DFT results

| Crystal | Space group | Method | Result |
|---|---|---|---|
| AmCs2O2F4 | #12 | r2SCAN | electric field gradient V_zz at Cs -3.44 ×10²¹ V/m²; asymmetry parameter of the electric field gradient at Cs 0.74; magnitude of e²qQ/h at the Cs site 0.286 MHz; frequency of the uppermost Cs NQR line 0.058 MHz; electric field gradient V_zz at O 4.32 ×10²¹ V/m²; asymmetry parameter of the electric field gradient at O 0.21 |
| Pd6Pt2Ge | P-1 | r2SCAN | electric field gradient V_zz at Ge 4.56 ×10²¹ V/m²; asymmetry parameter of the electric field gradient at Ge 0.21; magnitude of e²qQ/h at the Ge site 21.6 MHz; frequency of the uppermost Ge NQR line 3.59 MHz |
| LaAu3(CN)6·3H2O | P63/mcm | r2SCAN+rVV10 | electric field gradient V_zz at O -14.7 ×10²¹ V/m²; asymmetry parameter of the electric field gradient at O 0.70; magnitude of e²qQ/h at the O site 9.10 MHz; frequency of the uppermost O NQR line 2.53 MHz; electric field gradient V_zz at N -6.78 ×10²¹ V/m²; asymmetry parameter of the electric field gradient at N 0.08 |
| RhLaSi2 | #11 | r2SCAN | electric field gradient V_zz at La 1.70 ×10²¹ V/m²; asymmetry parameter of the electric field gradient at La 0.37; magnitude of e²qQ/h at the La site 8.46 MHz; frequency of the uppermost La NQR line 1.79 MHz; electric field gradient V_zz at Rh -5.52 ×10²¹ V/m²; asymmetry parameter of the electric field gradient at Rh 0.61 |
| Sn2EuP2 | #166 | r2SCAN+rVV10 | electric field gradient V_zz at Eu 2.70 ×10²¹ V/m²; asymmetry parameter of the electric field gradient at Eu 0.00; magnitude of e²qQ/h at the Eu site 58.9 MHz; frequency of the uppermost Eu NQR line 17.7 MHz; electric field gradient V_zz at Sn -7.09 ×10²¹ V/m²; asymmetry parameter of the electric field gradient at Sn 0.00 |
| Cd2MgF6 | #136 | r2SCAN | electric field gradient V_zz at Mg 0.60 ×10²¹ V/m²; asymmetry parameter of the electric field gradient at Mg 0.48; magnitude of e²qQ/h at the Mg site 2.89 MHz; frequency of the uppermost Mg NQR line 0.833 MHz; electric field gradient V_zz at Cd 5.15 ×10²¹ V/m²; asymmetry parameter of the electric field gradient at Cd 0.04 |
| C7H16AgB11N4 | #2 | r2SCAN+rVV10 | electric field gradient V_zz at Ag -12.5 ×10²¹ V/m²; asymmetry parameter of the electric field gradient at Ag 0.50 |
| CeSr2LiSe4 | #10 | r2SCAN+rVV10 | electric field gradient V_zz at Li 0.02 ×10²¹ V/m²; asymmetry parameter of the electric field gradient at Li 0.57; magnitude of e²qQ/h at the Li site 0.019 MHz; frequency of the uppermost Li NQR line 0.010 MHz |